Formula  Symmetry  System  Method  Remark  Formation enthalpy [eV]
V3C  Pmmn  neutral V vacancy (15-fold site), 32-atom cell, C-rich  HSE06  doubtful: it includes the strain energy of another functional's geometry  3.46
Ba3Cu2Si4  C2/m, No. 12  neutral Si antisite on the Cu site, 27-atom cell, from the pure elements  SevenNet-0 (machine-learned potential)  -  -0.26
V3Mo2Rh  P4/mmm, No. 123  neutral vanadium vacancy defect (next to 4 Mo, 4 Rh and 6 V), 24-atom cell, from the pure elements  PBEsol  -  2.38
Rb2PdSSe  Imm2, No. 44  neutral Rb vacancy defect, 35-atom cell, from the pure elements  MACE-MPA-0 (machine-learned potential)  -  1.60